Calculated properties

We ran PBEsol on the band of the wag of CH2 bonded to C and Ru (the lower in wavenumber of 2 such; one mode per cell) at the reacting site after the step Ru(dmbd)(CO)3 → Ru(dmbd)(CO)2* + CO (dmbd = 2,3-dimethylbutadiene) on β-Si3N4(0001) surface terminated with 6.0 NH2 and 6.0 NH per nm² (1.5 nm² supercell) (remark: such values missed their lab check in r2SCAN+rVV10; the product may have lower forms) and found that its wave number (harmonic) is 870 cm⁻¹.

When the band of the torsion of SH bonded to Ge (one mode per cell) at the reacting site before the step S-H* + HfCl4 → S-HfCl3* + HCl on (2×1)-reconstructed Ge(100) surface with each dimer capped by one SH and one H and all SH on the same side of the row (1.3 nm² supercell) is calculated with rev-vdW-DF2, the wave number (harmonic) is 308 cm⁻¹.

We ran r²SCAN+rVV10 on the band of the C-C stretch of CH bonded to two C and Hf (mixed with the bend of CH bonded to two C and Hf; the higher in wavenumber of 2 such; 2 modes per cell) at the reacting site after the step HfCp(NMe2)3 → Hf(C5H5)(NMe2)2* + NMe2* on adsorbate-free Si(100) with tilted dimers in a p(2×2) arrangement (1.2 nm² supercell) (remark: the product may have lower forms) and found that its intensity-weighted band center in the harmonic approximation is 1390 cm⁻¹ and its harmonic wavenumber after deuteration (H → D) is 1356 cm⁻¹.

When a complex of substitutional Y on the Al site and substitutional C on the N site in w-aluminum nitride (charge +3, C1 symmetry, local vibrational mode: the only one, mainly a stretch of N-C) is calculated with r2SCAN (remark: the structure may be metastable in r2SCAN), the wave number within the harmonic approximation is 1109 cm⁻¹, the harmonic wavenumber ν̃ with the defect's carbon-12 atom replaced by carbon-13 is 1085 cm⁻¹ and the harmonic vibrational frequency with one ¹⁴N atom 1.40 Å from the defect's C replaced by ¹⁵N is 1095 cm⁻¹.

When the band of the antisymmetric deformation of CH3 bonded to Si (6 modes per cell) at the reacting site after the step O-H* + SiMe3(NMe2) → O-SiMe3* + HNMe2 on amorphous InGaZnO4 with 6.9 OH per nm² (1.2 nm² cell) is calculated with r²SCAN+rVV10 (remark: such values missed their lab check in r2SCAN+rVV10; one small patch, and a learned potential made the glass; the product may have lower forms), the intensity-weighted band center in the harmonic approximation is 1446 cm⁻¹ and the harmonic wavenumber after deuteration (H → D) is 1044 cm⁻¹.

When Fe on Ga's site next to interstitial Be in wurtzite GaN (space group P63mc) (charge +1, Cs symmetry, local vibrational mode: the highest of 7) is calculated with PBEsol at r²SCAN's lattice, the wave number within the harmonic approximation is 907 cm⁻¹.

We ran r²SCAN+rVV10 on the band of the O-H stretch of OH bonded to Si (mixed with the O-H stretch of weakly hydrogen-bonded OH bonded to Si; one mode per cell) at the reacting site after the step O-SiMe3* + AlMe3 → O-AlMe2* + SiMe4 (earlier: SiMe3(NMe2) binds at O-H and loses NMe2 as HNMe2) on α-cristobalite SiO2(101) with 4.9 single silanols per nm² (1.6 nm² cell) (remark: such values missed their lab check in r2SCAN+rVV10; the product may have lower forms) and found that its wave number (harmonic) is 3779 cm⁻¹ and its harmonic wavenumber after deuteration (H → D) is 2752 cm⁻¹.

When the band of the bend of OH bonded to two Zr (the highest in wavenumber of 3 such; 3 modes per cell) at the reacting site before the step O-H* + MoO2Cl2 → O-MoO2Cl* + HCl on hydroxylated monoclinic ZrO2(001) (bridging OH density 7.5 nm⁻²) (1.1 nm² supercell) is calculated with r²SCAN+rVV10 (remark: such values missed their lab check in r2SCAN+rVV10), the intensity-weighted band center in the harmonic approximation is 1032 cm⁻¹ and the harmonic wavenumber after deuteration (H → D) is 749 cm⁻¹.

When the band of the C-C stretch of CH bonded to two C and Ru (mixed with the bend of CH bonded to two C and Ru; the 2nd highest in wavenumber of 4 such; 2 modes per cell) at the reacting site after the step RuCp2 → Ru(C5H5)* + C5H5* on Ru(0001) with hcp-site O at one-quarter-monolayer coverage in a (2×2) arrangement (1.0 nm² supercell) is calculated with PBEsol (remark: such values missed their lab check in r2SCAN+rVV10; the product may have lower forms), the intensity-weighted band center in the harmonic approximation is 1285 cm⁻¹.

When a complex of substitutional Se on the P site and a P-on-In antisite defect in ZB indium phosphide (charge +1, C3v symmetry, local vibrational mode: the 5th highest of 5, in a phonon gap) is calculated with r2SCAN (remark: its lab check passed, but had no case like this), the wave number within the harmonic approximation is 221 cm⁻¹.

When a complex of substitutional N on the O site and substitutional Ge on the La site in hexagonal lanthana (charge 0, at a 4-fold site of O, C1 but nearly Cs symmetry, local vibrational mode: the highest of 2 found about its light atoms, mainly a stretch of Ge-N) is calculated with HSE06 at r²SCAN's lattice (remark: its lab check passed, but had no case like this), the wave number within the harmonic approximation is 776 cm⁻¹.

We ran rev-vdW-DF2 on the band of the symmetric stretch of H bonded to Mo and Si (mixed with the antisymmetric stretch of H bonded to Mo and Si; one mode per cell) at the reacting site after the step SiH3* → SiH2* + H* (earlier: SiH4 dissociates at its bond to H) on bare Mo(110) (1.1 nm² cell) (remark: such values missed their lab check in r2SCAN+rVV10; the product may have lower forms) and found that its wave number (harmonic) is 1518 cm⁻¹.

When a complex of substitutional B on the Si site and substitutional B on the Si site in 4H-silicon carbide (4H polytype, charge 0, C1 symmetry, local vibrational mode: the highest of 4, mainly a stretch of C-B) is calculated with HSE06 at r²SCAN's lattice (remark: may lie within the host's longitudinal optical band), the wave number within the harmonic approximation is 1010 cm⁻¹.

We ran PBEsol on the band of the bend of OH bonded to two Al (one mode per cell) at the reacting site after the step O-MoCl4* + H2O → O-MoCl3(OH)* + HCl (earlier: MoCl5 binds at O-H and loses Cl as HCl) on hydroxyl-covered (0001) face of alpha-Al2O3 with 15.3 bridged OH groups/nm² (1.4 nm² supercell) (remark: such values missed their lab check in r2SCAN+rVV10; the product may have lower forms) and found that its wave number (harmonic) is 811 cm⁻¹.

We ran rev-vdW-DF2 on the band of the bend of OH bonded to two Hf (the 3rd highest in wavenumber of 4 such; one mode per cell) at the reacting site after the step (O)2HfCl2* + H2O → (O)2HfCl(OH)* + HCl (earlier: HfCl4 binds at O-H and loses Cl as HCl, then the grafted group loses Cl as HCl to another O-H) on hydroxylated m-HfO2(-111) (2.3 terminal OH and 2.3 μ-OH per nm²) (1.3 nm² supercell) (remark: such values missed their lab check in r2SCAN+rVV10; the product may have lower forms) and found that its wave number (harmonic) is 766 cm⁻¹.

When the band of the in-plane vibration of H bonded to three Rh (the lower in wavenumber of 2 such; 2 modes per cell) at the reacting site after the step H2 → H* + H* (H2 dissociates at a bond to H) on bare Rh(111) (1.0 nm² cell) is calculated with r²SCAN+rVV10 (remark: such values missed their lab check in r2SCAN+rVV10; the product may have lower forms), the intensity-weighted band center in the harmonic approximation is 743 cm⁻¹ and the harmonic wavenumber after deuteration (H → D) is 526 cm⁻¹.